Calculated properties

| crystal | case | functional | remark | result |
|---|---|---|---|---|
| Si0.5Ge0.5(100)-(2×1), with one H on each dimer atom | etch step H(g) → H (on its neighbour Si), with the surface's Ge-Si parted (the first reaction of H• near the Ge-Si back bond of (*Si)2GeH2; once the site has reacted with 1 H2), at a site where one Si atom starts bonded to Si at 2.36, Ge at 2.38, Ge at 2.39, Ge at 2.40 Å, 1.22 nm² cell | RPBE//r2SCAN+rVV10 | not checked against measurements; one random arrangement of the alloy | reaction energy referenced to the separated reactants -0.96 eV |
| CH3CH2CH3 adsorbed on Si-terminated IrSi(011) (axes b < a < c) | - | detailed balance with unit sticking on optB88-vdW//rev-vdW-DF2 | the same calculation in rev-vdW-DF2 missed its lab check on binding energies | log10 of the desorption rate constant in s⁻¹ at 200 °C 10.9; log10 of the desorption rate constant in s⁻¹ at 300 °C 11.6; log10 of the desorption rate constant in s⁻¹ at 400 °C 12.0 |
| grain-boundary diffusion of N along the (10-11)[1-210] symmetric tilt boundary of hcp Ru | - | RPBE | the same calculation in r2SCAN missed its lab check | E_segr vs the solute in its ground-state site in bulk Ru (<0 = bound) -0.63 eV |
| H2S adsorbed on chlorinated α-Al2O3(0001), with 5.1 terminal Cl and 5.1 bridging OH per nm² | coverage 0.73 per nm², intact | r2SCAN+rVV10 | - | shortest H···S hydrogen-bond distance (surface O-H donor) 2.22 Å; maximum change in S–H bond length upon adsorption 0.002 Å |
| gaseous TeH(NMe2) | name: (dimethylamido)hydridotellurium | CCSD(T)//ωB97X-D3(BJ) | not checked against measurements | first vertical ionization energy 8.38 eV; adiabatic ionisation energy 7.55 eV; adiabatic electron affinity (anion is a weakly bound complex of fragments) 0.60 eV; VDE of the anion (dissociated into weakly bound fragments) 2.32 eV |
| decomposition of SiCl3* to SiCl2* and Cl* on the Sc/Si-terminated (010) surface of ScSi indexed with c < a < b | - | rev-vdW-DF2 | the saddle has no imaginary mode on a rigid slab; the program warned about an electronic state; the barrier may be too low, as DFT didn't follow the whole path | length of the breaking Cl-Si bond in the transition state 2.56 Å; net QTAIM charge on the adsorbate in the transition state -1.16 e; change in forward activation energy on including zero-point energy -0.01 eV |
| F in place of one Si atom 4.6 Å below the Si-terminated NiSi2(111) surface | F relaxes off the site | rev-vdW-DF2 | - | vertical position of F above the clean surface's outermost atoms -3.87 Å; F displacement from the ideal lattice site 1.13 Å; shortest F–Si distance 1.71 Å; shortest F–Ni distance 2.11 Å; Bader effective charge of F -0.88 e; largest shift in a host atom's position 0.37 Å |
| 2H-aluminum nitride | Ge interstitial, in the lowest form on its migration path | HSE06 | a rival form or path lies close; not checked against measurements | lowest principal elastic dipole moment at charge 0 (positive sign: defect expands the lattice) 26.0 eV; P_2 (q = 0), elastic dipole tensor eigenvalue with P_1 ≤ P_2 ≤ P_3 (positive for expansion) 29.8 eV; largest eigenvalue of the defect force-dipole tensor at charge 0 (positive when the defect expands the lattice) 36.4 eV |